When monoclinic Ho<sub>2</sub>Si<sub>2</sub>O<sub>7</sub> [P2<sub>1</sub>/c] is calculated with DFT-HSE06 (remark: 4f levels left out), the computed E<sub>gap</sub> is 6.88 eV.

We ran DFT-r2SCAN on triclinic FeCo<sub>47</sub>Si<sub>23</sub>B [P1] and found that its magnetization M is 0.55 μ_B/atom.

We ran r2SCAN+U on rhombohedral SrMn<sub>4</sub>(PO<sub>4</sub>)<sub>6</sub> [R-3] and found that its ΔH<sub>f</sub> is -2.32 eV atom⁻¹.

We ran DFT-r2SCAN on trigonal FeCo<sub>2</sub>Rh<sub>9</sub> [P-3m1] and found that its ΔH<sub>f</sub> is -0.02 eV atom⁻¹.

When Li5CuO4 [C2/m] is calculated with DFT-r2SCAN, the magnetization M is 0.00 μ_B/atom.

We ran DFT-r2SCAN on monoclinic NaAgSi<sub>2</sub>O<sub>3</sub>Se<sub>2</sub> [P2] and found that its rigidity modulus is 10 GPa and its elastic modulus (E) is 26 GPa.

We ran DFT-HSE06 on monoclinic Ba<sub>6</sub>Ga<sub>10</sub>Al<sub>2</sub>O<sub>23</sub>(O<sub>2</sub>) [C2] and found that its computed E<sub>gap</sub> is 5.04 eV.

When the (110) surface of tetragonal NiPt<sub>3</sub>Zn<sub>4</sub> [I4/mmm] (NM calculation) is calculated with DFT-r2SCAN, the surface formation energy is 1.73 J/m^2.

We ran DFT-r2SCAN on VCo2Zn [Fm-3m] and found that its bulk elastic modulus is 187 GPa.

We ran r2SCAN+rVV10 on rhombohedral Ca<sub>5</sub>Cu<sub>2</sub>Ga<sub>2</sub>As<sub>4</sub>S<sub>2</sub> [R3m] (elements: Ca and Ga) and found that its ΔE for the lowest-energy Ca↔Ga site swap is 1.39 eV.

We ran r2SCAN+rVV10 on orthorhombic BaPa<sub>2</sub>Re<sub>2</sub>N<sub>8</sub> [Pmma] and found that its atomic volume is 15.3 Å3/atom.

We ran r2SCAN+D4 on the (110) surface of tetragonal K<sub>2</sub>HgO<sub>2</sub> [I4/mmm] and found that its ionization energy is 4.27 eV.

When the (10-10) surface of hexagonal Zr<sub>4</sub>TlC<sub>2</sub> [P6<sub>3</sub>/mmc] is calculated with DFT-r2SCAN, the surface formation energy is 1.94 J/m^2.

We ran DFT-PBEsol on cubic Th<sub>3</sub>Pd<sub>20</sub>Ge<sub>6</sub> [Fm-3m] and found that its rigidity modulus is 35 GPa and its elastic modulus (E) is 99 GPa.

We ran DFT-HSE06 on monoclinic Hf<sub>3</sub>Se<sub>2</sub>S<sub>4</sub> [C2/m] and found that its computed E<sub>g</sub> (direct) is 2.33 eV and its computed band gap including spin-orbit coupling is 1.64 eV.

When trigonal NaTa<sub>2</sub>N<sub>3</sub> [P-3m1] is calculated with DFT-r2SCAN, the atomic volume is 11.5 Å3/atom.